Simulation summary

At the HSE06+SOC level, HfGeTe [P4/nmm] shows a ni at room temperature of 8.2e+20 cm^-3, a ni at 600 K of 8.4e+20 cm^-3 and a ni at 900 K of 8.8e+20 cm^-3.
At the r2SCAN+SOC level, BaMg2Bi2 [P-3m1] (remark: The undoped crystal's own electrons and holes change the coefficient by 10 μV/K or more up to 10¹⁸ per cm³ at 600 K and up to 10¹⁹ at 900 K, and the second set's often at heavier doping and lower temperature too. Those values hang on the gap, and on giving electrons and holes the same relaxation time. r2SCAN usually makes a gap too narrow. HSE06 gives these bands a gap of 0.50 eV) shows a ni at room temperature of 6.8e+14 cm^-3, a ni at 600 K of 3.1e+17 cm^-3 and a ni at 900 K of 3.3e+18 cm^-3.
At the r2SCAN+SOC level, samarium(III) nitride [Fm-3m] (remark: The undoped crystal's own electrons and holes change the coefficient by 10 μV/K or more up to 10¹⁹ per cm³ at 300 K, up to 10²⁰ at 600 K and up to 10²⁰ at 900 K, and the second set's often at heavier doping and lower temperature too. Those values, of which some even have their sign reversed, hang on the gap, and on giving electrons and holes the same relaxation time. r2SCAN usually makes a gap too narrow. In the DFT code and without spin-orbit coupling, HSE06 gives these bands a gap of 0.65 eV) shows a ni at room temperature of 5.9e+17 cm^-3, a ni at 600 K of 9e+18 cm^-3 and a ni at 900 K of 3.2e+19 cm^-3.
According to r2SCAN+SOC, Bi3In3S8 [R-3m] (remark: The undoped crystal's own electrons and holes change the coefficient by 10 μV/K or more up to 10²¹ per cm³ at 300 K, up to 10²¹ at 600 K and up to 10²¹ at 900 K, and the second set's often at heavier doping and lower temperature too. Those values, of which some even have their sign reversed, hang on the overlap, and on giving electrons and holes the same relaxation time. r2SCAN can close a real gap. HSE06 gives these bands no gap) has a ni at room temperature of 2.2e+21 cm^-3, a ni at 600 K of 2.2e+21 cm^-3 and a ni at 900 K of 2.3e+21 cm^-3.
At the HSE06+SOC level, ordered Ga0.5Al0.5Sb [R3m] shows a ni at 600 K of 3.1e+15 cm^-3 and a ni at 900 K of 1.1e+17 cm^-3.
According to r2SCAN+SOC, Au2AsP2 [C2/m] (remark: The undoped crystal's own electrons and holes change the coefficient by 10 μV/K or more up to 10²⁰ per cm³ at 300 K, up to 10²⁰ at 600 K and up to 10²⁰ at 900 K, and the second set's often at heavier doping and lower temperature too. Those values, of which some even have their sign reversed, hang on the overlap, and on giving electrons and holes the same relaxation time. r2SCAN can close a real gap. HSE06 gives these bands no gap) has a ni at room temperature of 2.8e+19 cm^-3, a ni at 600 K of 3.9e+19 cm^-3 and a ni at 900 K of 6.1e+19 cm^-3.
At the r2SCAN+SOC level, SrPtGe [P2_13] (remark: The undoped crystal's own electrons and holes change the coefficient by 10 μV/K or more up to 10²¹ per cm³ at 300 K, up to 10²¹ at 600 K and up to 10²¹ at 900 K, and the second set's often at heavier doping and lower temperature too. Those values hang on the overlap, and on giving electrons and holes the same relaxation time. HSE06 gives these bands no gap) shows a ni at room temperature of 1.2e+21 cm^-3, a ni at 600 K of 1.2e+21 cm^-3 and a ni at 900 K of 1.2e+21 cm^-3.
At the HSE06+SOC level, BaMg4Ge3 [P4/mmm] shows a ni at room temperature of 7.6e+19 cm^-3, a ni at 600 K of 1.1e+20 cm^-3 and a ni at 900 K of 1.5e+20 cm^-3.
At the HSE06+SOC level, BaGa2Te4 [Cccm] shows a ni at 600 K of 2.5e+15 cm^-3 and a ni at 900 K of 1.1e+17 cm^-3.
According to HSE06+SOC, Ag2SiTe3 [Cmc2_1] has a ni at 600 K of 7.4e+14 cm^-3 and a ni at 900 K of 8.8e+16 cm^-3.
According to r2SCAN+SOC, HoRh3C [Pm-3m] (remark: The undoped crystal's own electrons and holes change the coefficient by 10 μV/K or more up to 10²⁰ per cm³ at 300 K, up to 10²¹ at 600 K and up to 10²¹ at 900 K, and the second set's often at heavier doping and lower temperature too. Those values, of which some even have their sign reversed, hang on the overlap, and on giving electrons and holes the same relaxation time. r2SCAN can close a real gap. In the DFT code and without spin-orbit coupling, HSE06 gives these bands no gap) has a ni at room temperature of 6.1e+20 cm^-3, a ni at 600 K of 6.5e+20 cm^-3 and a ni at 900 K of 8e+20 cm^-3.
According to r2SCAN+SOC, BaAu2SnSe3S [P1] (remark: The undoped crystal's own electrons and holes change the coefficient by 10 μV/K or more up to 10¹⁸ per cm³ at 900 K, and the second set's often at heavier doping and lower temperature too. Those values hang on the gap, and on giving electrons and holes the same relaxation time. r2SCAN usually makes a gap too narrow. HSE06 gives these bands a gap of 1.29 eV) has a ni at 600 K of 7.3e+15 cm^-3 and a ni at 900 K of 3.2e+17 cm^-3.
According to HSE06+SOC, Rb2As3 [Fmmm] has a ni at 600 K of 1.3e+16 cm^-3 and a ni at 900 K of 6.1e+17 cm^-3.
According to HSE06+SOC, CuScZrSe4 [Imma] has a ni at room temperature of 1.3e+16 cm^-3, a ni at 600 K of 8.9e+17 cm^-3 and a ni at 900 K of 5.2e+18 cm^-3.
At the r2SCAN+SOC level, Al2GeS [I-42d] shows a ni at 900 K of 1.9e+16 cm^-3.
At the HSE06+SOC level, AgPdAuF6 [P42nm] shows a ni at 600 K of 3.2e+16 cm^-3 and a ni at 900 K of 1.7e+18 cm^-3.
At the r2SCAN+SOC level, CaCu4As2 [R-3m] (remark: The undoped crystal's own electrons and holes change the coefficient by 10 μV/K or more up to 10²¹ per cm³ at 300 K, up to 10²¹ at 600 K and up to 10²¹ at 900 K, and the second set's often at heavier doping and lower temperature too. Those values, of which some even have their sign reversed, hang on the overlap, and on giving electrons and holes the same relaxation time. r2SCAN can close a real gap. HSE06 gives these bands no gap) shows a ni at room temperature of 1.6e+21 cm^-3, a ni at 600 K of 1.6e+21 cm^-3 and a ni at 900 K of 1.7e+21 cm^-3.
According to HSE06+SOC, alpha-PbO [P4/nmm] has a ni at 900 K of 1.2e+15 cm^-3.
At the r2SCAN+SOC level, SiTe2 [I-42d] (remark: The undoped crystal's own electrons and holes change the coefficient by 10 μV/K or more up to 10¹⁸ per cm³ at 900 K, and the second set's often at heavier doping and lower temperature too. Those values hang on the gap, and on giving electrons and holes the same relaxation time. r2SCAN usually makes a gap too narrow. HSE06 gives these bands a gap of 1.35 eV) shows a ni at 600 K of 2.1e+15 cm^-3 and a ni at 900 K of 1.3e+17 cm^-3.
At the HSE06+SOC level, ordered In0.5Ga0.25Al0.25Te [C2] shows a ni at 600 K of 1.4e+17 cm^-3 and a ni at 900 K of 2.8e+18 cm^-3.
At the r2SCAN+SOC level, ordered Sc2Se0.5S2.5 [C2/m] (remark: The undoped crystal's own electrons and holes change the coefficient by 10 μV/K or more up to 10¹⁹ per cm³ at 600 K and up to 10²⁰ at 900 K, and the second set's often at heavier doping and lower temperature too. Those values, of which some even have their sign reversed, hang on the gap, and on giving electrons and holes the same relaxation time. r2SCAN usually makes a gap too narrow. HSE06 gives these bands a gap of 0.95 eV) shows a ni at room temperature of 1.2e+16 cm^-3, a ni at 600 K of 2e+18 cm^-3 and a ni at 900 K of 1.4e+19 cm^-3.
At the r2SCAN+SOC level, SrCuAs [P63/mmc] (remark: The undoped crystal's own electrons and holes change the coefficient by 10 μV/K or more up to 10¹⁹ per cm³ at 300 K, up to 10¹⁹ at 600 K and up to 10²⁰ at 900 K, and the second set's often at heavier doping and lower temperature too. Those values hang on the gap, and on giving electrons and holes the same relaxation time. r2SCAN usually makes a gap too narrow. HSE06 gives these bands a gap of 0.49 eV) shows a ni at room temperature of 3.6e+18 cm^-3, a ni at 600 K of 2.2e+19 cm^-3 and a ni at 900 K of 5.7e+19 cm^-3.
At the r2SCAN+SOC level, Be2SnSiAs4 [I-4] (remark: The undoped crystal's own electrons and holes change the coefficient by 10 μV/K or more up to 10¹⁸ per cm³ at 900 K, and the second set's often at heavier doping and lower temperature too. Those values hang on the gap, and on giving electrons and holes the same relaxation time. r2SCAN usually makes a gap too narrow. HSE06 gives these bands a gap of 1.20 eV) shows a ni at 600 K of 4.6e+15 cm^-3 and a ni at 900 K of 1.7e+17 cm^-3.
According to r2SCAN+SOC, germanous oxide [Pmn2_1] has a ni at 600 K of 4.1e+14 cm^-3 and a ni at 900 K of 4.5e+16 cm^-3.